| formula | system | theory | remark | energy relative to the bulk rutile (P42/mnm) phase and free HF at 0 K [meV per cation] | energy of the crystal that it was cut from relative to the bulk rutile (P42/mnm) phase [meV per cation] |
|---|---|---|---|---|---|
| brookite TiO2(100) (Pbca, free-standing slab, 6 cation layers) | reference cell for hkl: 9.2 × 5.4 × 5.1 Å, adsorbate loading per face: 3 HF per 28 Å² | PBEsol on r2SCAN+rVV10 geometries | not checked against measurements; these methods wrongly put other TiO2 phases below rutile | -365.6 | -41.9 |